First-principles data

Crystal  Space group  Theory  Result
SrCrNpO6  P-31c  DFT (r2SCAN)  heat of formation -2.84 eV/atom
BaYCuSi3  Fmmm  DFT (r2SCAN)  imaginary part of the interband dielectric function at 0.5 eV 21; imaginary part of the interband dielectric function at 0.75 eV 12; imaginary part of the interband dielectric function at 1 eV 9.4; imaginary part of the interband dielectric function at 1.25 eV 16; imaginary part of the interband dielectric function at 1.5 eV 17; imaginary part of the interband dielectric function at 2 eV 15
BiAuPd<sub>2</sub>  Fm-3m  hybrid DFT (HSE06)  calculated energy band gap 0.00 eV
Pb<sub>2</sub>Ba<sub>3</sub>Cl<sub>10</sub>  R-3m  r2SCAN+rVV10  n-type DOS effective mass 4.9 mₑ; electron effective density of states (Nc) at 300 K 2.7e+20 per cm³; energy distance from the lowest conduction band to the next 0.16 eV; hole effective mass m<sub>p</sub>* 3.1 mₑ; m*<sub>DOS</sub>,h 5.4 mₑ; N<sub>v</sub> at 300 K 3.2e+20 per cm³
Cr<sub>5</sub>TlS<sub>8</sub>  C2/m  DFT (r2SCAN)  stiffness coefficient c<sub>11</sub> 108 GPa; stiffness coefficient c<sub>12</sub> 31.5 GPa; stiffness coefficient c<sub>13</sub> 39.6 GPa; stiffness coefficient c<sub>22</sub> 154 GPa; stiffness coefficient c<sub>23</sub> 37.9 GPa; stiffness coefficient c<sub>33</sub> 108 GPa
HfPd4Al3  R-3m  DFT (r2SCAN)  ħω_p 5.16 eV; Fermi velocity v<sub>F</sub> (rms) 5.87 ×10⁵ m/s; product of resistivity and mean free path 11.6 ×10⁻¹⁶ Ω m²; minimum plasma frequency 5.04 eV; maximum plasma energy ħω_p 5.21 eV; best-axis ρλ 11.4 ×10⁻¹⁶ Ω m²
Zr2Pd3Ag  P4mm  DFT (r2SCAN)  mean interband ε″ (800–2500 nm) 20
CrPdSe<sub>4</sub>  Imma  hybrid DFT (HSE06)  calculated energy band gap 0.00 eV